Simulation summary

At the DFT-LDA level, Ir incorporated on the Cu sublattice in CuC2N3 (copper(I) dicyanamide) in Cmcm (1 of 6 replaced) (remark: doubtful: the moment doesn't fit the electron count, so bands are partly filled on this k-mesh) shows a total magnetic moment per cell of 1.875 μB and a maximum local spin moment of 1.071 μB.
According to r²SCAN+D3(BJ), the zirconium vanadium telluride ZrV2Te6 in C2/m has a heat of formation of -0.62 eV/atom.
According to HSE06 hybrid DFT, Rb incorporated on the Cs sublattice in Cs2PdCl4 (cesium tetrachloropalladate(II)) in P4/mmm (with 8.33% rubidium) has a theoretical widest DOS gap near the Fermi level EF of 3.420 eV and a theoretical HOMO-LUMO gap of 3.420 eV.
According to OFR2, Ti6Rh8NiPd intermetallic in I4/mmm (remark: doubtful: it includes the strain energy of another functional's geometry) has a Ti3Rh4Pd–Ti3Rh4Ni mixing energy (P4/mmm endmembers as reference) of -2.904 meV/atom.
According to PBEsol+DMFT, Fe5Ga intermetallic in Cmmm has a long-time d-shell moment in the paramagnet (maximum over sites) of 2.233 μB and a largest unscreened (instantaneous) d-shell local moment of 2.567 μB.
At the r2SCAN meta-GGA level, RuRh3Co5 intermetallic in Fmm2 shows a heat of formation of 0.08 eV/atom.
At the rev-vdW-DF2 level, As incorporated on the N sublattice in beta-TaNO (1 of 16 replaced) (remark: doubtful: it includes the strain energy of another functional's geometry) shows a substitution energy E_sub of 6.42 eV.
At the DFT (PBEsol) level, a (010)-oriented surface of manganese aluminum silicide MnAlSi in Pnma (thickness t = 9.1 Å) shows a net magnetic moment μ of 0.28 μB per atom.
According to HSE06 hybrid DFT, Mo3W3Ir4Ni2 intermetallic in Imm2 (remark: doubtful: it includes the strain energy of another functional's geometry) has a Mo3Ir2Ni–W3Ir2Ni mixing energy (P-6m2 endmembers as reference) of 0.032 meV/atom.
According to r2SCAN meta-GGA, the neutral As vacancy in AlB4N4As in I-4m2 (50-atom supercell, elemental reference states) has a defect formation energy of -3.34 eV.
At the LAK level, the neutral Yb vacancy in ytterbium magnesium germanide YbMgGe in Pnma (24-atom supercell, elemental reference states) (remark: doubtful: it includes the strain energy of another functional's geometry) shows a defect formation energy of 2.88 eV.
At the DFT (PBEsol) level, the (010) surface of La3ScO6 in Amm2 (9.3 Å film) shows an ionization energy of 4.63 eV.
At the DFT-LDA level, Pb3Se2Te in P-3m1 shows a theoretical lowest direct band-gap energy E_dir of 0.386 eV.
At the mBJ level, Ga3AlSbAs3 in Amm2 shows a theoretical energy gap of 0.71 eV.
According to r2SCAN meta-GGA, the neutral Ta vacancy (site 1 of 3) in Ta5Mo4Fe intermetallic in P4/mmm (40-atom simulation cell) (remark: doubtful) has a total magnetic moment per cell of 2.726 μB.
At the HSE06 hybrid DFT level, the (11-20) surface of PdNiAuIn2 in P3m1 (8.8 Å film) shows a theoretical energy gap of 0.00 eV.
At the r2SCAN meta-GGA level, WAu intermetallic in Pm-3m shows a density of electronic states g(E) within roughly 0.4 eV on either side of the Fermi level of 1.101 states/eV per atom and a mixing energy relative to W and Au in the Im-3m structure of 878.1 meV/atom.
At the r2SCAN meta-GGA level, vanadium incorporated on the Ta sublattice in tantalum niobium carbide TaNb3C4 in Pm-3m (1 of 4 replaced) shows a density of electronic states g(E) within roughly 0.4 eV on either side of the Fermi level of 0.359 states/eV per atom.
At the DFT (PBEsol) level, a (100)-oriented surface of Hf3Al2 intermetallic in P42/mnm (thickness t = 3.7 Å) shows a work function Φ of 4.03 eV.
According to r2SCAN meta-GGA, the (001) surface of Ba2VO4 in I4/mmm (6.6 Å film) has an ionization energy of 1.08 eV.
At the rVV10 level, the neutral Al vacancy (site 2 of 4) in Ga4Al4Se7S in P3m1 (48-atom simulation cell) (remark: doubtful: the moment doesn't fit the electron count, so bands are partly filled on this k-mesh) shows a total magnetic moment per cell of 0.625 μB and a maximum local spin moment of 0.038 μB.
At the DFT (PBEsol) level, a neutral W vacancy in TaW2Mo5 in I4/mmm (32-atom cell) shows a density of electronic states g(E) within roughly 0.4 eV on either side of the Fermi level of 0.602 states/eV per atom.
According to DFT (PBEsol), a (110)-oriented surface of Sc3Au2Cu intermetallic in P4/mmm (thickness t = 7.0 Å) has a surface energy of 1.34 J/m2.
At the DFT (PBEsol) level, Ge incorporated on the Si sublattice in Mn5Si3-type pentaniobium trisilicide (1 of 12 replaced) shows a substitution energy E_sub of 0.37 eV.
At the HSE06 hybrid DFT level, the neutral Ir vacancy (site 3 of 3) in Mo2CrIr5 intermetallic in Amm2 (32-atom simulation cell) shows a density of electronic states g(E) within roughly 0.4 eV on either side of the Fermi level of 0.525 states/eV per atom.
At the DFT (PBEsol) level, a (100)-oriented surface of SrCa2Zn2 intermetallic in I4/mmm (thickness t = 4.9 Å) shows a density of electronic states g(E) within roughly 0.2 eV on either side of the Fermi level of 0.734 states/eV per atom.
At the HSE06 hybrid DFT level, a neutral Si vacancy in ThCr2Si2-type SrCo2Si2 in I4/mmm (25-atom cell, from the pure elements) (remark: doubtful: it includes the strain energy of another functional's geometry) shows a defect formation energy of 3.58 eV.
At the HSE06 hybrid DFT level, AuGa intermetallic in P63/mmc shows a theoretical energy gap of 0.00 eV. Experiment gives AuGa (B31) a band gap of 0 eV (a metal, no gap).
According to r2SCAN meta-GGA, the (001) Sr2O5I surface in C2 (thickness t = 11.3 Å) has a surface energy of 0.53 J/m2.
At the rev-vdW-DF2 level, the (110) HfNb2CN2 surface in I4mm (thickness t = 8.9 Å) (remark: doubtful: it includes the strain energy of another functional's geometry) shows a surface energy of 1.90 J/m2.
According to SCAN+rVV10, the (101) surface of Ta4FePt in P4/mcc (7.9 Å film) has a work function Φ of 4.48 eV.
At the PET-OMat-S (machine-learned potential) level, the magnesium rhodium tin germanide Mg4Rh2SnGe in P-6m2 shows an elastic modulus C44 of 38.97 GPa, a ν_VRH of 0.296, a vL (polycrystal) of 5.033 km/s, a S-wave velocity of the polycrystalline material of 2.707 km/s and a θD from elastic constants of 339.5 K.